Calculated properties

[HSE06] HfZrCN in P-6m2, 2 + 2 superlattice: electronic DOS in a window of about ±0.4 eV centered on the Fermi energy = 0.222 states/eV per atom
[optB86b-vdW] Pd2AuZn in P4/mmm: electronic DOS in a window of about ±0.4 eV centered on the Fermi energy = 0.545 states/eV per atom
[vdW-DF3-opt2] HfRuGe in Pnma: electronic DOS in a window of about ±0.4 eV centered on the Fermi energy = 0.449 states/eV per atom
[TM] MgCdSe₂ in P4/mmm: electronic DOS in a window of about ±0.4 eV centered on the Fermi energy = 0.160 states/eV per atom
[rev-vdW-DF2] Zr₂Ti₂TeSSe₆ in Pm, 1/1 superlattice: electronic DOS in a window of about ±0.4 eV centered on the Fermi energy = 0.385 states/eV per atom
[SOGGA] AlGa in C2/m, 4 + 4 superlattice: electronic DOS in a window of about ±0.4 eV centered on the Fermi energy = 0.372 states/eV per atom
[LAK] VSb in P6/mmm: electronic DOS in a window of about ±0.4 eV centered on the Fermi energy = 0.726 states/eV per atom
[HSE06] trigonal barium disilicide in P3̄m1: electronic DOS in a window of about ±0.4 eV centered on the Fermi energy = 0.233 states/eV per atom